First-principles data

clean Ru(0001) surface, band of the twist of CH2 bonded to C and S (mixed with the rock of CH3 bonded to C; one mode per cell) at the reacting site after the step EtSH → SEt* + H* (EtSH dissociates at a bond to H), 1.0 nm² cell; r²SCAN+rVV10 (remark: not checked against measurements; the product may have lower forms); IR intensity per cell with the field normal to the surface 0.1 km/mol
InGaZnO₄ (P2/m), Al substitutional on Zn (AlZn), with its cations ordered, in its lowest form at each charge; HSE06 hybrid DFT (remark: not checked against measurements); lowest eigenvalue of the elastic dipole tensor in charge state +1, with the Fermi level at the VBM (positive for lattice expansion) -6.8 eV; intermediate principal value of the elastic dipole tensor (positive = expansive) for charge state +1, Fermi level at the VBM -6.2 eV; largest principal value of the elastic dipole tensor in charge state +1 with the Fermi level at the VBM (positive for lattice expansion) 0.1 eV
CH₃O on the Al-terminated (001) surface of θ-phase CuAl₂; rev-vdW-DF2; shortest O–Al bond length between adsorbate and surface 1.89 Å; internal C-H bond length of the adsorbate 1.10 Å; internal C-O bond length of the adsorbate 1.45 Å
gaseous NiCl(NH2), name: amidochloronickel; binary-encounter-Bethe (BEB) theory on Hartree-Fock orbitals with an ωB97M-V threshold (remark: not checked against measurements; its ionization threshold is unsure; Hartree-Fock's electronic state may differ from DFT's); total ionization cross section at an incident electron energy of 10 eV 0.0290 Å²; total ionization cross section at an incident electron energy of 12 eV 0.281 Å²; total ionization cross section at an incident electron energy of 15 eV 1.37 Å²; total ionization cross section at an incident electron energy of 20 eV 3.22 Å²; total ionization cross section at an incident electron energy of 30 eV 5.76 Å²; total ionization cross section at an incident electron energy of 50 eV 7.97 Å²
Mn at the Σ5 (001) twist GB in fcc Rh, one solute atom per 0.72 nm²; GGA-PBEsol (remark: the same calculation in r2SCAN missed its lab check); E_seg,min (from a bulk Rh substitutional site, negative if bound) 0.04 eV
the reaction MoF5(g) + 5/3 (CH3)3CNH2(g) → Mo(s) + 5/3 CH3C(CH2)CH3(g) + 5/6 N2(g) + 5 HF(g); rev-vdW-DF2 (remark: this method missed its lab check, putting depositions too far uphill); ZPE-uncorrected reaction energy (electronic energies only) 3.18 eV; thermodynamic driving force as ΔG of reaction at 200 °C, each gas at 1 bar -0.33 eV; thermodynamic driving force as ΔG of reaction at 300 °C, each gas at 1 bar -0.99 eV; thermodynamic driving force as ΔG of reaction at 400 °C, each gas at 1 bar -1.65 eV
gas-phase reaction Nb(NtBu)Et3 → Nb(NtBu)HEt2 + C2H4; r²SCAN-D4//PBE0-D3(BJ) (remark: not checked against measurements); 298 K reaction enthalpy 125.1 kJ/mol
a 3-atom Ag cluster on bare wurtzite ZnO(10-10), lowest flat-lying form; r²SCAN+rVV10; shortest intracluster Ag–Ag distance 2.69 Å; nearest-neighbour distance to surface O 2.30 Å; net Bader charge of the cluster 0.42 e; sum of the Hirshfeld spin moments of the cluster atoms 0.5 μB; E_adh (vs. isolated cluster at its as-adsorbed geometry, positive if bound) 3.42 eV
α-Al2O3 (R-3c), C on Al's site next to Si on Al's site, charge 0, C3 symmetry, local vibrational mode: the only one; RPBE at r²SCAN's lattice (remark: its lab check passed, but had no case like this); ν_harm 950 cm-1
shorted PbZr₀.₅Ti₀.₅O₃-based FeCAP (P4mm phase, (001) orientation) with Pt(001) electrodes, 17 cation planes thick, ending in (Zr,Ti)O2, ordered alloy, fcc Pt strained to fit the film, abrupt single-domain model, at the interface that the polarization points away from; r²SCAN+rVV10 (remark: not checked against measurements); number of contacts per unit area between film Ti and electrode Pt atoms 12.6 per nm²; length of the shortest contact between titanium in the film and platinum in the electrode 3.15 Å; average length of interfacial contacts between Ti atoms of the film and Pt atoms of the electrode 3.15 Å
amorphous In-Ga-Zn oxide (In:Ga:Zn = 4:1:1), O atom (bonded to 2 In, 1 Ga and 1 Zn; to 3 In and 1 Zn without the defect; 1.82 Å from the defect) at an O vacancy (charge +2; the missing O was bonded to 3 In and 1 Ga; nearest metals Ga at 2.1 Å, In at 2.5 Å, In at 2.5 Å, In at 2.6 Å and Zn at 2.8 Å); LAK on r²SCAN geometries (remark: such values missed their lab check; a learned potential made the glass); ¹⁷O quadrupole coupling C_Q (eQV_zz/h) -1.94 MHz
charge-compensated Tm-doped tetragonal Hf₀.₅Zr₀.₅O₂ (P42/nmc) with Tm on 18.8% of cation sites and vacancies on 4.69% of O sites, stress-free, one quasi-random Hf13Zr13Tm6O61 cell; r²SCAN+rVV10 (remark: nearer to cubic than to tetragonal); volume per cation site 33.52 Å³
HfF₄ in amorphous form, reaction Hf(acac)* + 3 F* → Hf vacancy + HfF3(acac)(g) at a top Hf atom (originally bonded to 6 F), 1.39 nm² cell; rev-vdW-DF2//r²SCAN+rVV10 (remark: not checked against measurements; one site of one small amorphous model); energy required for desorption of the etch product 2.84 eV
O vacancy near the interface of SiO2 on Si(001) under 1.5% biaxial tension, 2.7 Å into the amorphous SiO2 from interface 1, at a site bonded to 2 Si; HSE06 hybrid DFT (remark: one site in one model; one charge is only metastable; not converged with the cell's size; this method missed its lab check; includes rebonding); ΔQ = (Σ m_i ΔR_i²)^½ between charge states +2 and +1 5.1 amu^½ Å
gaseous ClCN, name: cyanogen chloride; binary-encounter-Bethe (BEB) theory on Hartree-Fock orbitals with an ωB97M-V threshold (remark: not checked against measurements); total ionization cross section at an incident electron energy of 200 eV 4.61 Å²; total ionization cross section at an incident electron energy of 500 eV 2.75 Å²; total ionization cross section at an incident electron energy of 1000 eV 1.67 Å²
dissociation of InCl₃(NH₃) into InCl₂(NH₃) and Cl in the gas phase; CCSD(T)//ωB97X-D3(BJ) (remark: not checked against measurements); BDE at 0 K 4.03 eV
bare bixbyite In2O3(111), etch step CF4(g) → CF3 (on 1 O) + F (on 2 In) (CF4 breaking its C-F bond), 1.78 nm² cell; RPBE//r²SCAN+rVV10 (remark: not checked against measurements); energy barrier from the adsorbed reactants to the transition state 2.15 eV; transition state energy E_TS referenced to the free reactants 2.31 eV; reverse activation barrier 3.64 eV; overall energy barrier (largest rise from any state to a later one) 2.31 eV
methylated amorphous SiO2 (a model of SiOCH), with 2.8 Si-CH3 and 1.4 OH per nm², reaction Hacac → acac* + H* (by O-H scission, opening one of the surface's Si-O bonds; Hacac = acetylacetone (enol)), 1.45 nm² cell; optB88-vdW//r²SCAN+rVV10 (remark: not checked against measurements; one patch of a glass that a learned potential made; the slab may have a lower form); reaction energy with the products still adsorbed, referenced to the separated reactants -1.01 eV
amorphous indium gallium oxide with an atomic In:Ga ratio of 3:1, O atom (bonded to 3 In and 1 Ga at 1.85 to 2.62 Å), defect-free, quenched sample 3; r²SCAN with semicore states (remark: such values missed their lab check; a learned potential made the glass); ¹⁷O quadrupole coupling C_Q (eQV_zz/h) 4.86 MHz
non-crystalline In–Ga–Zn oxide with [In]:[Ga]:[Zn] = 1:2:1, Zn atom (bonded to 4 O; 3.77 Å from the defect) at interstitial H (charge +1; as a hydroxyl; nearest metals Ga at 2.5 Å, Ga at 2.5 Å, In at 2.6 Å, Ga at 2.9 Å and Ga at 3.3 Å); r2SCAN meta-GGA (remark: such values missed their lab check; a learned potential made the glass); ⁶⁷Zn C_Q -18.4 MHz; η_Q 0.85
BaGe₃ (P6₃/mmc), r2SCAN structure; PBEsol + Boltzmann transport with a constant mean free path (remark: the same calculation in r2SCAN missed its lab check; so anisotropic that a polycrystal's value can lie far from the mean); ordinary R_H (B ∥ a, B → 0, 295 K) -1.71 ×10⁻¹⁰ m³/C; low-field ordinary R_H (295 K, H ∥ c) -21.9 ×10⁻¹⁰ m³/C; direction-averaged initial slope dρ_H/dB of the ordinary Hall resistivity at 295 K (negative if electron-like) -8.42 ×10⁻¹⁰ m³/C
gas-phase reaction BH2(OEt) → BH2 + OEt; a collision-limit estimate on CCSD(T)//PBE0-D3(BJ) (remark: not checked against measurements); log₁₀ of the upper-bound high-pressure-limit rate coefficient in s⁻¹ at 200 °C -45.9; log₁₀ of the upper-bound high-pressure-limit rate coefficient in s⁻¹ at 300 °C -34.5; log₁₀ of the upper-bound high-pressure-limit rate coefficient in s⁻¹ at 400 °C -26.5
formation of RhCl₂ and SiH₃Cl from RhCl₃ and SiH₃ via gas-phase abstraction; PBE0-D3(BJ)//ωB97X-D3(BJ) (remark: the same calculation in ωB97M-V missed its lab check on transition metals' reaction enthalpies; a ground state's spin is unsure); ΔH_r(T = 298 K) -253.4 kJ/mol
Al(CH₃)₃ adsorbed on the Al/Ir-terminated IrAl(110) surface; RPBE//rev-vdW-DF2 (remark: the same calculation in rev-vdW-DF2 missed its lab check; a bond is so stretched that an adsorbate may be little more than its pieces; some starts fell apart, so it may be short-lived); adsorption energy ΔE_ads (exothermic negative) -0.77 eV; ΔE_f (vs. Al(s), CH₄(g), H₂(g)) 1.33 eV